the gas-phase dissociation CuCp(C2Me2)⁺ → Cu(C2Me2)⁺ + Cp (C2Me2: 2-butyne) was studied in ωB97M-V//ωB97X-D3(BJ) (remark: not checked against measurements), where its E_diss at 0 K equals 2.23 eV.
Within ωB97M-V//ωB97X-D3(BJ), the breakup of the free NiF(OH)⁻ ion into separated NiF and OH⁻ fragments (remark: not checked against measurements) is found to have an E_diss at 0 K of 4.22 eV.
Within ωB97M-V//ωB97X-D3(BJ), the gas-phase dissociation ZrF4(PH3)⁺ (in loosely held pieces) → ZrF3(PH3) + F⁺ (remark: not checked against measurements) is found to have an E_diss at 0 K of 14.43 eV.
the gas-phase unimolecular decomposition of the Si(O)H2 cation to Si(O)H + H⁺ was studied in ωB97M-V//ωB97X-D3(BJ) (remark: not checked against measurements; the ion is at best metastable), where its E_diss at 0 K equals 6.52 eV.
the gas-phase dissociation ScHEt2⁺ → ScEt2 + H⁺ was studied in ωB97M-V//ωB97X-D3(BJ) (remark: not checked against measurements), where its E_diss at 0 K equals 9.16 eV.
Within ωB97M-V//ωB97X-D3(BJ), the gas-phase dissociation Hf(CH2Ph)Cl3⁻ (rearranged) → HfCl3⁻ + CH2Ph (remark: not checked against measurements) is found to have an E_diss at 0 K of 2.74 eV.
Within ωB97M-V//ωB97X-D3(BJ), the gas-phase dissociation ScCl2(NHMe)⁺ → ScCl(NHMe)⁺ + Cl (remark: not checked against measurements) is found to have an E_diss at 0 K of 2.84 eV.
Within ωB97M-V//ωB97X-D3(BJ), the gas-phase dissociation NMe⁺ (rearranged) → N + CH3⁺ (remark: not checked against measurements) is found to have an E_diss at 0 K of 5.41 eV.
Within ωB97M-V//ωB97X-D3(BJ), the gas-phase dissociation InBr3(SMe2)⁺ (in loosely held pieces) → InBr2(SMe2) + Br⁺ (remark: not checked against measurements; DFT may falsely share the charge between the ion's pieces) is found to have an E_diss at 0 K of 6.01 eV.
Within ωB97M-V//ωB97X-D3(BJ), LuF3⁺ → LuF2⁺ + F (gas phase) (remark: not checked against measurements) is found to have an E_diss at 0 K of 0.92 eV.
the gas-phase fragmentation of the rearranged MoH2Cl3⁺ cation to MoHCl3⁺ and atomic hydrogen was studied in ωB97M-V//ωB97X-D3(BJ) (remark: not checked against measurements), where its E_diss at 0 K equals 2.46 eV.
Within ωB97M-V//ωB97X-D3(BJ), the gas-phase unimolecular decomposition of the TeH(SiH3) cation to Te(SiH3) + H⁺ (remark: not checked against measurements) is found to have an E_diss at 0 K of 7.65 eV.
the gas-phase dissociation Cu(OiPr)⁺ → Cu⁺ + OiPr was studied in ωB97M-V//ωB97X-D3(BJ) (remark: not checked against measurements), where its E_diss at 0 K equals 2.22 eV.
Within ωB97M-V//ωB97X-D3(BJ), the loss of neutral CF3 from gas-phase Ga(CF3)⁻ to give Ga⁻ (remark: not checked against measurements; an atom's spin-orbit lowering may be too small) is found to have an E_diss at 0 K of 3.24 eV.
the gas-phase dissociation SiH2(NSi2H6)⁺ → SiH2 + NSi2H6⁺ (rearranged) was studied in ωB97M-V//ωB97X-D3(BJ) (remark: not checked against measurements), where its E_diss at 0 K equals 2.83 eV.
the unimolecular decomposition NbO2Cl⁻ → O⁻ + NbOCl in vacuum was studied in ωB97M-V//ωB97X-D3(BJ) (remark: not checked against measurements; unsure, as CCSD(T) disagrees), where its E_diss at 0 K equals 7.57 eV.
the gas-phase dissociation Ge(OH)(dmamp)⁻ (rearranged) → Ge(OH)⁻ + dmamp (dmamp: 1-dimethylamino-2-methyl-2-propoxo) was studied in ωB97M-V//ωB97X-D3(BJ) (remark: not checked against measurements; the ion is at best metastable; a dipole-bound anion wouldn't show in this basis), where its E_diss at 0 K equals 3.62 eV.
Within ωB97M-V//ωB97X-D3(BJ), the unimolecular decomposition ZnBrI⁻ → Br⁻ + ZnI in vacuum (remark: not checked against measurements) is found to have an E_diss at 0 K of 1.78 eV.
Within ωB97M-V//ωB97X-D3(BJ), the gas-phase dissociation Ru(allyl)2(CO)⁻ → Ru(allyl)2⁻ + CO (remark: not checked against measurements; far from the other functionals) is found to have an E_diss at 0 K of 1.37 eV.
Within ωB97M-V//ωB97X-D3(BJ), the gas-phase dissociation AsH2(SiH3)⁺ → AsH(SiH3)⁺ (rearranged) + H (remark: not checked against measurements) is found to have an E_diss at 0 K of 2.25 eV.
the gas-phase dissociation Ti(SH)3⁺ → Ti(SH)2⁺ + SH was studied in ωB97M-V//ωB97X-D3(BJ) (remark: not checked against measurements; unsure, as CCSD(T) disagrees), where its E_diss at 0 K equals 2.83 eV.
Within ωB97M-V//ωB97X-D3(BJ), the gas-phase dissociation Ca(allyl)2⁻ → Ca(allyl) + allyl⁻ (remark: not checked against measurements) is found to have an E_diss at 0 K of 2.30 eV.
Within ωB97M-V//ωB97X-D3(BJ), the gas-phase dissociation SiHEt2⁻ → SiHEt + C2H5⁻ (remark: not checked against measurements) is found to have an E_diss at 0 K of 3.80 eV.
Within ωB97M-V//ωB97X-D3(BJ), the gas-phase dissociation TiCp2Me2⁻ → TiCp2Me⁻ + CH3 (remark: not checked against measurements) is found to have an E_diss at 0 K of 2.15 eV.